First-principles data

| Formula | Symmetry | Functional | Magnetic moment [μB per atom] |
|---|---|---|---|
| trimagnesium dinitride | R-3m, #166 | r²SCAN | 0.00 |
| InNbF8 | P21/c, #14 | r2SCAN+rVV10 | 0.00 |
| CaNiScO4 | P21, #4 | r2SCAN+U | 0.00 |
| Ba2Zn4Mn2As2Te5 | I-4m2, #119 | r2SCAN+rVV10 | 0.00 |